{"formula": "rhombohedral Cd7S6Se", "sg": "R3m, rhombohedral", "xc": "HSE06", "calculated electronic band gap [eV]": 1.68}
{"formula": "tetragonal cesium copper carbide CsCuC2", "sg": "P4/mmm, tetragonal", "xc": "rev-vdW-DF2", "lowest zone-center optical phonon frequency (negative if imaginary) [1/cm]": 31.82}
{"formula": "half-Heusler lithium zinc arsenide", "sg": "F-43m, cubic", "case": "4.5 GPa", "xc": "PBEsol", "average volume per atom [Å³/atom]": 15.9}
{"formula": "orthorhombic barium cadmium fluoride BaCdF4", "sg": "Cmcm, orthorhombic", "xc": "PBEsol", "average volume per atom [Å³/atom]": 18.0}
{"formula": "cubic intermetallic NiCu2Al", "sg": "F-43m, cubic", "xc": "SevenNet-0 (machine-learned potential)", "average volume per atom [Å³/atom]": 12.0}
{"formula": "La4O2TeS3", "sg": "Cm", "xc": "PBEsol", "remark": "doubtful", "total (electronic + ionic) dielectric constant": 24.2}
{"formula": "trigonal ordered HfSeTe0.75S0.25", "sg": "P3m1, trigonal", "xc": "r2SCAN+D3(BJ)", "enthalpy of formation [eV atom⁻¹]": -1.37}
{"formula": "orthorhombic LiSb3O4Cl2", "sg": "Amm2, orthorhombic", "case": "ε_biax = +2% in the (100) plane", "xc": "HSE06", "remark": "without LO-TO splitting", "highest optical phonon frequency at Γ [1/cm]": 586}
{"formula": "ilmenite-type ZnGeO3", "sg": "R-3", "case": "+3% biaxial strain in the (11-20) plane, other dimensions held", "xc": "r2SCAN", "calculated electronic band gap [eV]": 2.73}
{"formula": "tetragonal intermetallic HfPdAl2", "sg": "P4/mmm, tetragonal", "case": "same cell size and shape as HfPdGa2", "xc": "r2SCAN", "mean nearest-neighbour distance [angstrom]": 2.848, "Al-site bond length averaged over the 12 nearest neighbours [angstrom]": 2.852}
{"formula": "tetragonal intermetallic ZrCuAl2", "sg": "P4/mmm, tetragonal", "xc": "optB88-vdW", "lowest zone-center optical phonon frequency (negative if imaginary) [1/cm]": 112.5}
{"formula": "rhombohedral Rb3MoO3F3", "sg": "R3, rhombohedral", "xc": "HISS", "average volume per atom [Å³/atom]": 19.1}